Calculated properties

HSE12 run on orthorhombic Cd2BeO3 [#36] finished: theoretical E_gap = 2.6 eV
SevenNet-0 (machine-learned potential) run on cubic RuTiBa2O6 [#225] finished: bulk modulus K = 151 GPa
LDA run on trigonal Au6GeBi2 [#164], (0001) surface plane, thickness t = 11.6 Å (remark: doubtful: it includes the strain energy of another functional's geometry) finished: surface energy = 0.9 J m-2
PBEsol run on cubic ordered Sr0.5Ca0.5Ga2 [#216], neutral vacancy on the calcium sublattice (V_Ca), relative to the pure elements, supercell of 48 atoms (remark: doubtful) finished: energy of formation = 1.7 eV
r2SCAN run on InPd2Hf, (110)-oriented film, ≈10-Å-thick layer finished: theoretical E_gap = 0.0 eV
PET-MAD-S 1.6 (machine-learned potential) run on monoclinic Zn2KCsP2 [#12] finished: V/N = 26 Å³/atom
HISS+SOC run on stannite CdAg2GeSe4 [#121] finished: theoretical minimum vertical band gap = 1.160 eV
PET-MAD-S 1.6 (machine-learned potential) run on K2 La1 O4 Y1 [P2/m, monoclinic], substitutional Rb on the K site (site 2 of 2), on 1 of 8 sublattice sites finished: ΔE_sub = 0.3 eV
SOGGA run on tetragonal NbHfO4 [#113], oxygen-site nitrogen (N_O) (next to 2 Hf and 1 Nb), site fraction 1/16 (remark: doubtful: it includes the strain energy of another functional's geometry) finished: ΔE_sub = 2.4 eV
mBEEF run on tetragonal CrMoW [#129], (100) surface plane, thickness t = 9.1 Å finished: density of states N(E) averaged over approximately EF ± 0.2 eV = 0.852 states/eV per atom
HSE06 run on tetragonal In2Ca4O [#141], (001) surface plane, thickness t = 20.5 Å (remark: doubtful: it includes the strain energy of another functional's geometry) finished: surface energy = 0.8 J m-2
PBEsol run on Sr2SiO4 [P21/m] finished: effective mass of electrons = 0.44 m_0
vdW-DF-cx run on monoclinic Sn3Au [#5] finished: density of states N(E) averaged over approximately EF ± 0.4 eV = 0.447 states/eV per atom
mTASK run on hexagonal Al5Rh2 [#194] finished: density of states N(E) averaged over approximately EF ± 0.4 eV = 0.124 states/eV per atom
optB88-vdW run on Mg2PdSn2, (101) film, about 9 Å thick (on the ordered crystal's own axes) finished: density of states N(E) averaged over approximately EF ± 0.2 eV = 0.227 states/eV per atom
PBEsol run on monoclinic AlGa2B3As6 [#8], neutral vacancy on the boron sublattice (V_B) (site 3 of 3), 48-atom host supercell (remark: doubtful: it relaxed to a cell whose proportions differ from the given one's by over 8%) finished: theoretical energy of the lowest unoccupied state relative to the highest occupied state = 0.000 eV
HSE12 run on tetragonal MoHfSb [#139] finished: density of states N(E) averaged over approximately EF ± 0.4 eV = 0.154 states/eV per atom
TPSS run on monoclinic Al7GeC4O4 [#12], two widely spaced dopants (remark: doubtful: it includes the strain energy of another functional's geometry) finished: pair binding energy (negative = bound) = -0.967 eV
r2SCAN run on cubic SnRhZrLi [#216], (110) surface plane, thickness t = 9.0 Å finished: average nearest-neighbor distance = 2.641 Å, film thickness t from the outermost nuclear positions = 9.630 Å, shortest interatomic distance = 2.580 Å
r2SCAN run on trigonal In4PAsSb2 [#156], arsenic-site selenium (Se_As), site fraction 1/4 finished: ΔE_sub = 0.0 eV
LDA run on rhombohedral VTaHfC2 [#160] finished: density of states N(E) averaged over approximately EF ± 0.4 eV = 0.442 states/eV per atom
PBEsol+DMFT run on tetragonal GaRuMg [#107] finished: maximum dynamically screened moment of a d shell in the paramagnetic state = 0.059 μB, largest equal-time local magnetic moment of any d shell = 1.375 μB, quasiparticle mass renormalization = 1.111
PET-OMAD-S (machine-learned potential) run on Nb3N [Pnma], Hf substituting for Nb (14-fold site), 1 in 24 finished: ΔE_sub = -0.5 eV
LDA run on trigonal Zr3SSe5 [#157], nanosheet, 1-layer-thick film (remark: doubtful) finished: CBM depth below vacuum = 5.5 eV
r2SCAN run on tetragonal AuPtCa2 [#123], (110) surface plane, thickness t = 7.4 Å finished: theoretical E_gap = 0.0 eV
HSE06 run on Ta2Ru5As [Pbam], (100) surface, 10.8 Å film finished: theoretical E_gap = 0.0 eV
RPA@r²SCAN run on cubic Cu3ZnO4 [#221] (remark: doubtful: it includes the strain energy of another functional's geometry) finished: formation energy per atom = -0.8 eV atom⁻¹
HSE06 run on monoclinic TcSrO3 [#12], (110) surface plane, thickness t = 10.4 Å finished: theoretical minimum vertical band gap = 1.944 eV
HSEsol run on orthorhombic GeAs2 [#55], nanosheet, 2 layers thick finished: theoretical minimum vertical band gap = 1.334 eV; vs observed: bulk GeAs2 (orthorhombic GeAs2 type, Pbam): band gap = 1.06 eV
r2SCAN run on Cr2MnZnF8 [C2/m], (100) surface, 3.4 Å film (remark: not the ground state) finished: electron work function = 4.4 eV
r²SCAN+D3(BJ)-ATM run on Cu2Sb2S5, antimony-site tin (Sn_Sb) in a sheet, site fraction 1/8 finished: electron work function = 6.0 eV
r2SCAN run on ZnSiO3 [Ibam], Sn substituting for Si, 25% Sn finished: theoretical widest gap in the density of states around EF = 3.115 eV, theoretical energy of the lowest unoccupied state relative to the highest occupied state = 3.115 eV